Computed values

Compound	Space group	Case	Method	Remark	Result
elementary step *Al(N(CH3)2) → *Al + *N(CH3)2 over Mo(321)	-	-	rev-vdW-DF2	this method puts whole depositions too far uphill	reaction energy with each species adsorbed separately -0.47 eV
β-Si3N4(0001) with 6.0 OH/nm² and 6.0 NH/nm²	-	reaction N-H* + Mo(C6H6)2 → N-Mo(C6H6)(C6H6·H)*, simulation cell cross-section 1.50 nm²	HSE06-D3(BJ)//r2SCAN+rVV10	r2SCAN+rVV10 missed its lab check on barriers; a higher saddle may lie on the way; a lower path may exist; a structure isn't fully relaxed; from a constrained structure, not a true saddle; its electronic state is in doubt; the path was followed in a higher electronic state; the saddle may be that of another motion; the slab has a lower form	transition-state energy relative to the separated reactants 1.94 eV
bare Pnma-NiSi(010) (shortest cell edge along b)	-	O atom (bonded to H and C, and to Ni of the surface) of intact adsorbed CF3COOH, surface concentration Γ = 0.89 nm⁻²	RPBE ΔSCF on r2SCAN+rVV10 geometries	not checked against measurements; the thin slab distorts; the surface is metastable, as it has a lower form; at best metastable, as a reacted form is lower	O 1s BE shift (adsorbate-free surface WF added, ref. O bound to H and C in CF3COOH gas) -3.50 eV
TaC	#225	Cu incorporated on the C sublattice, chemical potentials bounded by the elemental phases or spontaneous vacancy formation, competing compounds not considered	PBEsol on r2SCAN geometries	not checked against measurements	Cu impurity formation energy in the Ta-rich limit, referenced to bulk Cu 2.69 eV; Cu impurity formation energy in the C-rich limit, referenced to bulk Cu 3.12 eV
self-trapped holes (a peroxide at charge +2) in amorphous In-Ga-Zn oxide (In:Ga:Zn = 5:1:6)	-	on atoms within a few Å of an O site at the top of the valence band, originally bonded to Ga at 1.88 Å, Zn at 2.00 Å, In at 2.15 Å, Zn at 2.17 Å, Fermi level at the conduction band minimum, against the perfect film	HSE06 (relaxed in HSE06)	a learned potential made the glass; not checked against measurements, and a related check on crystals missed; one site in one model; includes a lasting rearrangement of the glass	formation energy in charge state +2 2.68 eV
gaseous LiMe	-	name: methyllithium	CCSD(T)//ωB97X-D3(BJ)	not checked against measurements; more diffuse functions might bind the anion more	adiabatic EA 0.34 eV; anion VDE 0.32 eV
wurtzite Ga0.67Sc0.33N(0001) film sandwiched between two Al(111) electrodes under short-circuit boundary conditions	-	8 cation planes thick, ordered alloy with zigzag chains of the rarer cation, fcc Al strained to fit the film, single domain	PBEsol on r2SCAN+rVV10 geometries	the same calculation in HSE06 missed its lab check; an electrode reconstructed; an interface reacted	electron Schottky barrier height with polarization pointing away from the interface 0.96 eV; electron Schottky barrier height with polarization pointing toward the interface 1.18 eV; Φp (P pointing away from the interface) 2.08 eV; hole Schottky barrier height with polarization pointing toward the interface 1.86 eV
breakdown of CH3NH2 already adsorbed on copper (111) into CH3* and NH2*	-	-	RPBE//rev-vdW-DF2	not checked against measurements	reaction energy with each species adsorbed separately 0.94 eV
gaseous IrBr	-	name: iridium monobromide	ωB97X-D3(BJ)	-	Hirshfeld charge of the iridium atom 0.15 e; Hirshfeld charge of the bromine atom -0.15 e; Hirshfeld spin population on the Ir atom 1.89; Hirshfeld spin population on the Br atom 0.12
CuAl2	I4/mcm	free-standing 0.8 nm thick (100) film, 8 atomic layers, both faces Al-terminated and cut 1.09 Å above the next Al layer, with 3.5 F atoms/nm² adsorbed in an ordered layer on the top face, 300 K, current along [001], by projection on atomic spheres	r2SCAN	-	fraction of the ballistic conductance carried by layer 6 from the top (Cu) 21.6 %; fraction of the ballistic conductance carried by layer 7 from the top (Al) 9.8 %; fraction of the ballistic conductance carried by layer 8 from the top (Al) 8.5 %
reaction Ru(dmpd)* → Ru(CH3C(CH)CHC(CH2)CH3)* + H* on Ru(10-15)	-	dmpd: 2,4-dimethylpentadienyl	optB88-vdW//rev-vdW-DF2	the same calculation in rev-vdW-DF2 missed its lab check	activation energy (Ea) relative to the adsorbed reactant state 0.97 eV
ZnInGaO4	R3m	Hf on Ga's site, ordered model, charge +1	r2SCAN	-	minimum principal value of the onsite force-constant tensor Φii of the hafnium atom 25.1 eV/Å²; intermediate principal value of the onsite force-constant tensor Φii of the hafnium atom 34.4 eV/Å²; on-site spring constant k_max of hafnium in the direction of greatest stiffness 34.4 eV/Å²
dehydrated surface of amorphous SiO2 bearing strained, exposed Si centers and 1.4 free OH groups per square nanometer	-	reaction MoCl5 → MoCl4* + Cl* at a full inhibitor layer of butanethiol (bound by BuSH → C4H9S* + H*; 0.7 per nm²), simulation cell cross-section 1.45 nm²	r2SCAN+rVV10	one patch of a glass that a learned potential made; the slab has a lower form	d(Mo–O) of the reacting pair at the TS 2.08 angstrom; d(Cl–Si) of the reacting pair at the TS 2.49 angstrom; d(Mo–Cl) of the reacting pair at the TS 2.56 angstrom; d(O–Si) of the reacting pair at the TS 1.99 angstrom
monoclinic ZrO2	#14	Cr incorporated on the Zr sublattice, net magnetization 1 μB (q = +1), 2 μB (q = 0)	HSE06	the host also self-traps holes; such energies were too low in their lab check	vertical photoionization energy for hole emission from charge state +1 2.21 eV
isolated neutral Ne–Ru atom pair	-	energies in the center-of-mass system, collision at zero impact parameter, lowest state found	scalar-relativistic PBE0	not checked against measurements	minimum approach distance at an energy of 1000 eV 0.4788 angstrom; minimum approach distance at an energy of 3000 eV 0.3132 angstrom
ZnSe	-	Sn incorporated on the Se sublattice	HSE06	-	zero-phonon line (ZPL) for electron capture at q = +1 1.43 eV; relaxation energy for electron capture in charge state +1 0.68 eV; average phonon energy for electron capture in charge state +1 16 meV; lower-bound Huang-Rhys factor for capture of an electron by the defect with charge +1 43.3; classical electron capture barrier for charge state +1 0.20 eV; peak emission energy Eem for electron capture at charge +1 (if radiative) 0.75 eV